Simulation summary

aluminum [Fm$\bar{3}$m], silver impurity atom on the (111) facet, unreconstructed, with the B step (close-packed, with a triangular microfacet), on the vicinal (332) surface with terraces 13.1 Å wide, one Ag per 8.5 Å of step, with Ag in place of a top-layer Al atom in the terrace's middle; PBEsol (remark: converged only to about 0.04 eV); change in the work function from the clean surface's: 0.01 eV
Rh [Fm-3m], solute Si on the (111) surface, unreconstructed, with the B step (close-packed, with a triangular microfacet), on the vicinal (332) surface with terraces 12.3 Å wide, one Si per 8.0 Å of step, with Si in place of a top-layer Rh atom in the terrace's middle; PBEsol (remark: converged only to about 0.04 eV); change in the work function from the clean surface's: 0.05 eV